Within r2SCAN, a dilute Co impurity in Ti4C3 [C2/m] is found to have an enthalpy of dissolution per Co atom of 1.35 eV, a Co dissolution enthalpy under solute-saturated conditions of 1.86 eV and a lattice volume change per dissolved cobalt atom of 9.3 Å³.
Within r2SCAN, a dilute Co impurity in NbRe [Cmmm] is found to have an enthalpy of dissolution per Co atom of 0.66 eV, a Co dissolution enthalpy under solute-saturated conditions of 0.66 eV and a lattice volume change per dissolved cobalt atom of -2.2 Å³.